{"formula": "Au1 Ir2 La2", "sg": "#71", "xc": "r2SCAN", "states at the Fermi level per eV per atom of its element (La 5d)": 0.67, "states at the Fermi level per eV per atom of its element (La 4f)": 0.062, "states at the Fermi level per eV per atom of its element (Ir 5d)": 0.39, "states at the Fermi level per eV per atom of its element (Au 5d)": 0.11}
{"formula": "Ag5 Pd6 Pt1", "sg": "#71", "xc": "r2SCAN", "states at the Fermi level per eV per atom of its element (Pd 4d)": 0.84, "states at the Fermi level per eV per atom of its element (Pt 5d)": 1.45, "states at the Fermi level per eV per atom of its element (Ag 4d)": 0.089}
{"formula": "Zr2IrCu", "sg": "Fm-3m", "xc": "r2SCAN", "states at the Fermi level per eV per atom of its element (Zr 4d)": 1.00, "states at the Fermi level per eV per atom of its element (Ir 5d)": 0.42, "states at the Fermi level per eV per atom of its element (Cu 3d)": 0.17}
{"formula": "Ba3SrIn4", "sg": "P4/mmm", "xc": "r2SCAN", "states at the Fermi level per eV per atom of its element (Ba 5d)": 0.088, "states at the Fermi level per eV per atom of its element (Sr 4d)": 0.11, "states at the Fermi level per eV per atom of its element (In 5s)": 0.008, "states at the Fermi level per eV per atom of its element (In 5p)": 0.12}
{"formula": "Sc2RuZn3", "sg": "R-3m", "xc": "r2SCAN", "states at the Fermi level per eV per atom of its element (Sc 3d)": 0.85, "states at the Fermi level per eV per atom of its element (Ru 4d)": 0.46, "states at the Fermi level per eV per atom of its element (Zn 3d)": 0.014}
{"formula": "Be1 P1 Zr2", "sg": "#11", "xc": "r2SCAN", "states at the Fermi level per eV per atom of its element (Zr 4d)": 0.79, "states at the Fermi level per eV per atom of its element (P 3p)": 0.056}
{"formula": "RhCuSn4", "sg": "I41/amd", "xc": "r2SCAN", "states at the Fermi level per eV per atom of its element (Rh 4d)": 0.39, "states at the Fermi level per eV per atom of its element (Cu 3d)": 0.10, "states at the Fermi level per eV per atom of its element (Sn 5s)": 0.088, "states at the Fermi level per eV per atom of its element (Sn 5p)": 0.26}
{"formula": "Ba8AgN2", "sg": "C2/m", "xc": "r²SCAN+rVV10", "states at the Fermi level per eV per atom of its element (Ba 5d)": 0.58, "states at the Fermi level per eV per atom of its element (Ag 4d)": 0.010, "states at the Fermi level per eV per atom of its element (N 2p)": 0.14}
{"formula": "Co3 Nb2 Rh3", "sg": "#47", "xc": "r2SCAN", "states at the Fermi level per eV per atom of its element (Nb 4d)": 0.25, "states at the Fermi level per eV per atom of its element (Co 3d)": 0.83, "states at the Fermi level per eV per atom of its element (Rh 4d)": 0.29}
{"formula": "Li3Ta12O31", "sg": "Pm", "xc": "r2SCAN", "states at the Fermi level per eV per atom of its element (Ta 5d)": 0.022, "states at the Fermi level per eV per atom of its element (O 2p)": 0.001}
{"formula": "NiSi2P3", "sg": "Imm2", "xc": "r2SCAN", "states at the Fermi level per eV per atom of its element (Ni 3d)": 0.57, "states at the Fermi level per eV per atom of its element (Si 3p)": 0.040, "states at the Fermi level per eV per atom of its element (P 3p)": 0.14}
{"formula": "Co1 Ge8 Y4", "sg": "#25", "xc": "r2SCAN", "states at the Fermi level per eV per atom of its element (Y 4d)": 0.40, "states at the Fermi level per eV per atom of its element (Co 3d)": 0.92, "states at the Fermi level per eV per atom of its element (Ge 4s)": 0.019, "states at the Fermi level per eV per atom of its element (Ge 4p)": 0.24}
{"formula": "Ti3PdC", "sg": "I4/mcm", "xc": "r2SCAN", "states at the Fermi level per eV per atom of its element (Ti 3d)": 0.54, "states at the Fermi level per eV per atom of its element (Pd 4d)": 0.13, "states at the Fermi level per eV per atom of its element (C 2p)": 0.055}
{"formula": "Ag2 Bi1 Mn1 S4", "sg": "#31", "xc": "r2SCAN", "states at the Fermi level per eV per atom of its element (Ag 4d)": 0.14, "states at the Fermi level per eV per atom of its element (Bi 6s)": 0.061, "states at the Fermi level per eV per atom of its element (Bi 6p)": 0.047, "states at the Fermi level per eV per atom of its element (Mn 3d)": 0.41, "states at the Fermi level per eV per atom of its element (S 3p)": 0.37}
{"formula": "Ir1 Zn5 Zr6", "sg": "#65", "xc": "r2SCAN", "states at the Fermi level per eV per atom of its element (Zr 4d)": 0.70, "states at the Fermi level per eV per atom of its element (Ir 5d)": 0.58, "states at the Fermi level per eV per atom of its element (Zn 3d)": 0.008}
{"formula": "Fe1 K3 O9 Te2", "sg": "#164", "xc": "r²SCAN+U", "states at the Fermi level per eV per atom of its element (Fe 3d)": 0.00, "states at the Fermi level per eV per atom of its element (Te 5s)": 0.003, "states at the Fermi level per eV per atom of its element (Te 5p)": 0.001, "states at the Fermi level per eV per atom of its element (O 2p)": 0.051}
{"formula": "Sb1 Se7 Sn5", "sg": "#63", "xc": "r²SCAN+rVV10", "states at the Fermi level per eV per atom of its element (Sn 5s)": 0.24, "states at the Fermi level per eV per atom of its element (Sn 5p)": 0.12, "states at the Fermi level per eV per atom of its element (Sb 5s)": 0.022, "states at the Fermi level per eV per atom of its element (Sb 5p)": 0.23, "states at the Fermi level per eV per atom of its element (Se 4p)": 0.35}
{"formula": "As2 P1 Se3 Y6", "sg": "#12", "xc": "r2SCAN", "states at the Fermi level per eV per atom of its element (Y 4d)": 0.56, "states at the Fermi level per eV per atom of its element (As 4s)": 0.004, "states at the Fermi level per eV per atom of its element (As 4p)": 0.075, "states at the Fermi level per eV per atom of its element (P 3p)": 0.052, "states at the Fermi level per eV per atom of its element (Se 4p)": 0.074}
{"formula": "Al1 Pd5 Si1", "sg": "#123", "xc": "r2SCAN", "states at the Fermi level per eV per atom of its element (Pd 4d)": 0.15, "states at the Fermi level per eV per atom of its element (Al 3p)": 0.19, "states at the Fermi level per eV per atom of its element (Si 3p)": 0.35}
{"formula": "Ti4W2In3C3", "sg": "C2/c", "xc": "r2SCAN", "states at the Fermi level per eV per atom of its element (Ti 3d)": 0.66, "states at the Fermi level per eV per atom of its element (W 5d)": 0.57, "states at the Fermi level per eV per atom of its element (In 5s)": 0.010, "states at the Fermi level per eV per atom of its element (In 5p)": 0.13, "states at the Fermi level per eV per atom of its element (C 2p)": 0.048}
{"formula": "Sc5MgZn3", "sg": "P63/mcm", "xc": "r2SCAN", "states at the Fermi level per eV per atom of its element (Sc 3d)": 1.32, "states at the Fermi level per eV per atom of its element (Zn 3d)": 0.017}
{"formula": "Bi1 Mg5 Pd6", "sg": "#65", "xc": "r2SCAN", "states at the Fermi level per eV per atom of its element (Pd 4d)": 0.21, "states at the Fermi level per eV per atom of its element (Bi 6s)": 0.079, "states at the Fermi level per eV per atom of its element (Bi 6p)": 0.56}
{"formula": "V2Pd9In", "sg": "P4/mmm", "xc": "r2SCAN", "states at the Fermi level per eV per atom of its element (V 3d)": 1.10, "states at the Fermi level per eV per atom of its element (Pd 4d)": 0.36, "states at the Fermi level per eV per atom of its element (In 5s)": 0.059, "states at the Fermi level per eV per atom of its element (In 5p)": 0.15}
{"formula": "Au2 Ca3 Pb3", "sg": "#189", "xc": "r2SCAN", "states at the Fermi level per eV per atom of its element (Ca 3d)": 0.38, "states at the Fermi level per eV per atom of its element (Au 5d)": 0.035, "states at the Fermi level per eV per atom of its element (Pb 6s)": 0.044, "states at the Fermi level per eV per atom of its element (Pb 6p)": 0.47}